Computed values

ZnHgSSe (R3m, No. 160) / r²SCAN+SOC / formation energy per atom: -0.54 eV per atom
HfZnN2 (R-3m, No. 166) / HSE06 / V/N: 11.2 Å^3/atom